First-principles data

At the r2SCAN+SOC level, a neutral As vacancy (site 1 of 3) in triclinic ordered GaAs0.375Sb0.625 (space group P1, no. 1) (32-atom simulation cell, with respect to the elemental phases) (remark: doubtful: it includes the strain energy of another functional's geometry) shows a formation enthalpy of 3.04 eV.